Computed values

[HSE06 on r²SCAN geometries] amorphous In-Ga-Zn oxide (In:Ga:Zn = 5:1:3), O atom (bonded to 1 In, 1 Ga and 1 Zn; 3.25 Å from the defect) at interstitial H (charge +1; as a hydroxyl; nearest metals Ga at 2.4 Å, Zn at 2.5 Å, Zn at 2.6 Å, Zn at 3.1 Å and Ga at 3.2 Å) (remark: such values missed their lab check; a learned potential made the glass; includes a lasting rearrangement of the glass): ¹⁷O NMR quadrupolar coupling parameter C_Q = 5.04 MHz
[DFT (r2SCAN)] amorphous In-Ga-Zn oxide (In:Ga:Zn = 1:3:6), O atom (bonded to 1 In, 1 Ga and 2 Zn; 2.77 Å from the defect) at interstitial H (charge +1; as a hydroxyl; nearest metals Zn at 2.5 Å, In at 2.5 Å, Zn at 2.8 Å, In at 2.8 Å and Zn at 2.8 Å) (remark: such values missed their lab check; a learned potential made the glass): ¹⁷O NMR quadrupolar coupling parameter C_Q = 2.97 MHz, EFG asymmetry parameter η = 0.69
[DFT (r2SCAN)] amorphous In-Ga-Zn oxide (In:Ga:Zn = 10:1:1), O atom (bonded to 3 In and 1 Ga at 1.95 to 2.42 Å), defect-free, quenched sample 2 (remark: such values missed their lab check; a learned potential made the glass): ¹⁷O NMR quadrupolar coupling parameter C_Q = -1.93 MHz, EFG asymmetry parameter η = 0.72
[HSE06 on r²SCAN geometries] a-InGaZnO4 (low density, 5.53 g/cc), O atom (bonded to 2 Ga and 1 Zn at 1.82 to 1.94 Å), defect-free quenched configuration #8 (remark: such values missed their lab check; a learned potential made the glass): ¹⁷O NMR quadrupolar coupling parameter C_Q = 5.43 MHz
[HSE06 on r²SCAN geometries] indium zinc oxide (amorphous, 1 In per 3 Zn), O atom (bonded to 3 In and 1 Zn; 3.40 Å from the defect) at interstitial H (charge -1; as a hydroxyl; nearest metals Zn at 2.3 Å, Zn at 2.5 Å, Zn at 2.6 Å, In at 2.7 Å and Zn at 3.0 Å) (remark: such values missed their lab check; a learned potential made the glass; it may ionize in a larger cell; metals trap two of the electrons, and in HSE06 such forms are almost never as stable as charge +1): ¹⁷O NMR quadrupolar coupling parameter C_Q = 3.61 MHz
[r²SCAN with semicore states] amorphous indium gallium zinc oxide with an atomic ratio of In:Ga:Zn = 2:1:1, O atom (bonded to 1 Ga and 2 Zn at 1.83 to 1.96 Å), defect-free quenched configuration #7 (remark: such values missed their lab check; a learned potential made the glass): ¹⁷O NMR quadrupolar coupling parameter C_Q = 5.34 MHz
[LAK on r²SCAN geometries] amorphous indium gallium zinc oxide with an atomic ratio of In:Ga:Zn = 2:3:1, O atom (bonded to 1 In, 2 Ga and 1 Zn; 3.49 Å from the defect) at interstitial H (charge +1; as a hydroxyl; nearest metals Ga at 2.4 Å, Ga at 2.5 Å, Ga at 2.8 Å, Ga at 2.8 Å and In at 3.2 Å) (remark: such values missed their lab check; a learned potential made the glass; the sign means little, as η is near 1): ¹⁷O NMR quadrupolar coupling parameter C_Q = -3.50 MHz
[DFT (r2SCAN)] amorphous indium gallium zinc oxide with an atomic ratio of In:Ga:Zn = 4:2:3, O atom (bonded to 4 In at 2.18 to 2.31 Å), defect-free quenched configuration #3 (remark: such values missed their lab check; a learned potential made the glass): ¹⁷O NMR quadrupolar coupling parameter C_Q = -2.30 MHz, EFG asymmetry parameter η = 0.59
[DFT (r2SCAN)] amorphous indium gallium zinc oxide with an atomic ratio of In:Ga:Zn = 1:1:2, O atom (bonded to 2 Ga and 1 Zn at 1.85 to 1.94 Å), defect-free quenched configuration #3 (remark: such values missed their lab check; a learned potential made the glass): ¹⁷O NMR quadrupolar coupling parameter C_Q = 4.50 MHz, EFG asymmetry parameter η = 0.75
[DFT (r2SCAN)] amorphous In-Ga-Zn oxide (In:Ga:Zn = 2:2:1), O atom (bonded to 2 Ga and 1 Zn at 1.84 to 1.92 Å), defect-free, quenched sample 1 (remark: such values missed their lab check; a learned potential made the glass): ¹⁷O NMR quadrupolar coupling parameter C_Q = 5.01 MHz, EFG asymmetry parameter η = 0.85
[HSE06 on r²SCAN geometries] In2O3 in the amorphous phase, O atom (bonded to 3 In; 2.87 Å from the defect) at interstitial H (charge +1; as a hydroxyl; nearest metals In at 2.6 Å, In at 2.7 Å, In at 2.8 Å, In at 2.9 Å and In at 3.1 Å) (remark: such values missed their lab check; a learned potential made the glass): ¹⁷O NMR quadrupolar coupling parameter C_Q = 5.19 MHz
[LAK on r²SCAN geometries] amorphous In-Zn oxide (In:Zn = 1:1), O atom (bonded to 3 In and 1 Zn at 1.92 to 2.41 Å), defect-free, quenched sample 4 (remark: such values missed their lab check; a learned potential made the glass): ¹⁷O NMR quadrupolar coupling parameter C_Q = 3.06 MHz
[HSE06 on r²SCAN geometries] indium gallium oxide (amorphous, 1 In per 1 Ga), O atom (bonded to 1 In and 2 Ga; 3.58 Å from the defect) at an O vacancy holding one H (charge -1; as H on metal; the missing O was bonded to 3 In; nearest metals In at 1.7 Å, In at 1.9 Å, In at 2.4 Å, Ga at 3.4 Å and In at 3.4 Å) (remark: such values missed their lab check; a learned potential made the glass; metals trap two of the electrons, and in HSE06 such forms are almost never as stable as charge +1): ¹⁷O NMR quadrupolar coupling parameter C_Q = -4.50 MHz
[LAK on r²SCAN geometries] indium zinc oxide (amorphous, 5 In per 1 Zn), O atom (bonded to 4 In at 2.08 to 2.43 Å), defect-free quenched configuration #2 (remark: such values missed their lab check; a learned potential made the glass): ¹⁷O NMR quadrupolar coupling parameter C_Q = 2.10 MHz
[HSE06 on r²SCAN geometries] gallium zinc oxide (amorphous, 1 Ga per 5 Zn), O atom (bonded to 4 Zn; 3.10 Å from the defect) at an O vacancy holding one H (charge -1; as H on metal; the missing O was bonded to 2 Ga and 1 Zn; nearest metals Ga at 1.7 Å, Zn at 1.8 Å, Ga at 2.5 Å, Zn at 3.1 Å and Zn at 3.3 Å) (remark: such values missed their lab check; a learned potential made the glass; metals trap two of the electrons, and in HSE06 such forms are almost never as stable as charge +1): ¹⁷O NMR quadrupolar coupling parameter C_Q = -3.17 MHz
[LAK on r²SCAN geometries] amorphous In-Ga-Zn oxide (In:Ga:Zn = 1:1:4), O atom (bonded to 4 Zn at 1.99 to 2.09 Å), defect-free, quenched sample 1 (remark: such values missed their lab check; a learned potential made the glass; the sign means little, as η is near 1): ¹⁷O NMR quadrupolar coupling parameter C_Q = 1.94 MHz